Compound, System, Functional, Result
the first transition state in the aqueous cleavage of the Ti-O bond of Ti(OH)F2-OTi(OH)3 (a cluster model of TiO2) by H2O2 (keeping its O-O bond), "3 further explicit waters, etchant at 1 mol/L, a path on which the metal first binds the new group; at this point: Ti-O forms", B3LYP-D4/C-PCM, distance between the central Ti and the leaving O 1.884 Å; absolute value of the imaginary frequency 68 cm-1; Ti···O distance for the bond being formed 3.161 Å; angle of the bond being formed to the leaving-group bond 74 °
first transition state in the aqueous cleavage of the Ti-O bond of Ti(OSiH3)2(OH)-OSiH3 (a cluster model of a silicate of Ti) by H3PO4, "3 further explicit waters, etchant at 1 mol/L, a path on which the metal first binds the new group; at this point: Ti-O forms", B3LYP-D4/C-PCM, distance between the central Ti and the leaving O 1.861 Å; absolute value of the imaginary frequency 61 cm-1; Ti···O distance for the bond being formed 3.040 Å; angle of the bond being formed to the leaving-group bond 81 °
post-reaction complex of the gas-phase protolysis Ti(CH3CH(CH3)O)4 + CH3OH → Ti(CH3CH(CH3)O)3(CH3O) + CH3CH(CH3)OH, singlet spin state, ωB97X-D3(BJ), interatomic distance R(Ti-O) for the bond cleaved during the reaction 2.36 Å; Mayer bond order (MBO) of the Ti–O bond cleaved during the reaction 0.29; interatomic distance R(H-O) for the bond cleaved during the reaction 2.06 Å; Mayer bond order (MBO) of the H–O bond cleaved during the reaction 0.00; Ti-O internuclear distance for the bond formed in going from reactants to products 1.85 Å; Mayer bond order for the titanium–oxygen bond established in the course of the reaction 0.88
TS of H3O⁺-assisted aqueous acid hydrolysis of the Ti–O bond in the Ti(OH)3–OTi(OH)3 cluster model of TiO2, "6 further explicit waters, etchant at 1 mol/L, hydrolysis; at this point: Ti-O breaks", B3LYP-D4/C-PCM, distance between the central Ti and the leaving O 2.967 Å; absolute value of the imaginary frequency 53 cm-1
second transition state of Ti-O bond breaking during aqueous etching of TiO2 with H3PO4 (modeled by the Ti(OH)3-OTi(OH)3 cluster), "4 further explicit waters, etchant at 1 mol/L, a path on which the metal first binds the new group; at this point: Ti-O breaks", B3LYP-D4/C-PCM, distance between the central Ti and the leaving O 2.477 Å; absolute value of the imaginary frequency 190 cm-1